First-principles data

r2SCAN+rVV10 gives an unsupported (001) thin film of brookite-phase TiO2 with 10 cation layers (indices defined for lattice constants 9.2, 5.4, 5.1 Å, nothing adsorbed) (remark: not checked against measurements) an effective coordination number in cation layer 1 from the surface, averaged over both faces of 4.2, an effective coordination number in cation layer 2 from the surface, averaged over both faces of 5.1, an effective coordination number in cation layer 3 from the surface, averaged over both faces of 5.7, an effective coordination number in cation layer 4 from the surface, averaged over both faces of 5.8 and an effective coordination number in cation layer 5 from the surface, averaged over both faces of 5.8.
r2SCAN+rVV10 gives a free-standing (100) film of 6 cation layers cut from antipolar orthorhombic (Pbca) ZrO2 (indexed on a 10.1 × 5.3 × 5.1 Å cell, with 1 HF taken up on each face per 27 Å² cell) (remark: not checked against measurements) an effective coordination number in cation layer 1 from the surface, averaged over both faces of 5.9, an effective coordination number in cation layer 2 from the surface, averaged over both faces of 6.8 and an effective coordination number in cation layer 3 from the surface, averaged over both faces of 6.9.